First-principles data

1. TaNb2MoCo8 (P-4m2), Hf substituting for Nb, 1 in 4: DFT-PBEsol (remark: doubtful) net spin moment of the cell 3.035 μB
2. rhombohedral magnesium bismuth nitride Mg$_{2}$BiN(11$\bar{2}$0) slab (R$\bar{3}$m, rhombohedral), film 4.9 angstroms in thickness: PET-MAD-S 1.6 (machine-learned potential) surface energy 1.10 J/m2
3. hexagonal C2 Ge1 Hf4 Si1 (P$\bar{6}$m2, hexagonal), neutral antisite Ge on the C sublattice (Ge$_{C}$), 32-atom supercell, referenced to the pure elements: DFT-PBEsol formation energy 3.73 eV
4. Rb2NiH4, (100) film, about 9 Å thick (on the ordered crystal's own axes): hybrid DFT (HSE06) calculated band gap 2.73 eV
5. monoclinic MgGeO$_{3}$ (magnesium metagermanate) (P2$_{1}$/m, monoclinic): PBEsol+D3(BJ) hole mass (harmonic mean over directions) 3.402 m_e
6. tetragonal Cu1 In5 S4 Se4 (P$\bar{4}$2m, tetragonal), neutral In vacancy defect (Vac$_{In}$) (next to 4 Se), 28-atom supercell, referenced to the pure elements: r2SCAN+D3(BJ)-ATM formation energy 3.56 eV
7. orthorhombic copper silver molybdenum telluride Cu$_{3}$AgMo$_{2}$Te$_{8}$ (F222, orthorhombic): hybrid DFT (HSE06) (remark: doubtful: it includes the strain energy of another functional's geometry) energy of mixing from Cu2MoTe4 and Ag2MoTe4 in the P-42m structure 0.163 meV/atom
8. tetragonal Ge1 La2 Ru2 Si1 (P4mm, tetragonal), neutral antisite Ge on the Si sublattice (Ge$_{Si}$), 24-atom supercell, referenced to the pure elements: PET-OMAD-S (machine-learned potential) formation energy 0.32 eV